First-principles data

cubic Laves phase LaAl2(111) surface | r²SCAN | WF: 2.67 eV
Pt4Ag3In in R-3m | r²SCAN | atomic volume: 16.4 Å^3/atom
monoclinic Ta2IrAl3 in No. 6 | r²SCAN | atomic volume: 15.2 Å^3/atom
monoclinic NaCuP2O6 in No. 15 | r²SCAN | stabilisation energy of the self-trapped hole relative to the delocalised hole: 1.04 eV | self-trapped hole level depth: 1.99 eV
monoclinic BaGa4Se7 in No. 7 | an optimally tuned hybrid (PBE-based) | tuned short-range Hartree–Fock exchange fraction: 33.9 % | spread of the Wannier function used for tuning: 2.51 Å²
tetragonal La3Th2Ti2N8 in No. 107 | r²SCAN | atomic volume: 15.4 Å^3/atom
monoclinic Ta5Ru6Sn(20-1) surface in No. 10 | r²SCAN | WF: 4.54 eV
brownmillerite Ca2MnGaO5 in No. 46 | r²SCAN | enthalpy of formation: -2.66 eV atom⁻¹